Computed values

crystal & space group & theory & bulk elastic modulus [GPa] \\
\hline
CaCuVOF6 & Ima2 & r2SCAN & 62 \\
magnesium zirconium nitride (MgZr3N4) & I4/mmm, no. 139 & r2SCAN & 240 \\
Cu2B2O5 & P-1, no. 2 & r2SCAN+U & 101 \\
manganese niobium silicide (Mn2NbSi) & Fm-3m, no. 225 & r2SCAN & 246 \\
Fe3Ga2 intermetallic & I4/mmm, no. 139 & r2SCAN & 137 \\
RaI2 & Fm-3m & r2SCAN & 20 \\
copper ruthenium tantalum oxide (Cu3Ru2Ta2O12) & Pn-3, no. 201 & r2SCAN+U & 233 \\
titanium vanadium oxide (TiVO4) & C2/m, no. 12 & r2SCAN+U & 177 \\